DFT results

Nb2Ba3S9 (P2_1/c) / HSE06 / computed bandgap energy 2.3 eV
Pt2Mo (Cmcm) / r2SCAN / formation energy from the elements -0.4 eV per atom
NbZrGe (P4/nmm) / r2SCAN / DOS at the Fermi level 0.41 per eV per atom
Pt5As2 (C2/c) / r2SCAN / imaginary part of the dielectric constant due to interband transitions at 3 eV 15 / imaginary part of the dielectric constant due to interband transitions at 5 eV 9.3
ordered CdSn0.5Si0.5P2 (I-4) / r2SCAN / mn* parallel to the (001) plane 0.15 mₑ / electron effective mass along c 0.22 mₑ
Zn4SrSi3 (P4/mmm) / r2SCAN / unscreened free-electron (Drude) plasma energy 3.71 eV / lowest bare plasma energy over all polarisations 3.40 eV / energy of the lowest plasmon mode 14.19 eV / solar absorptivity of the opaque material 46 % / visible transmittance T_vis at a film thickness of 10 nm 17 % / hyperbolic window width 0.00 eV
ordered Rb0.5Li0.5MnI4 (P-3) / r²SCAN+U+rVV10 / magnetic moment per atom 0.7 μB/atom
NpSrTlBr6 (P-31c) / r²SCAN+rVV10 / formation energy from the elements -1.8 eV per atom
Rh2La5O12 (C2/m) / r2SCAN / electric field gradient Vzz at Rh -9.67 ×10²¹ V/m² / (Vxx − Vyy)/Vzz at the Rh site 0.24
Ni9Zr2Mg (P4/mmm) / r2SCAN / ε′(633 nm) -6.5 / imaginary part of the relative permittivity at 633 nm 39
C14H24LiP (P-1) / r²SCAN+rVV10 / CBM effective mass 1.40 mₑ
Sr4Co3C5 (P-1) / r2SCAN / hydrostatic pressure coefficient of the energy gap -9.7 meV/GPa / computed band gap volume deformation potential 0.67 eV / computed volume deformation potential of the minimum direct band gap 1.12 eV / d ln μ/d ln V of the magnetic moment μ 1.13 / K 68.9 GPa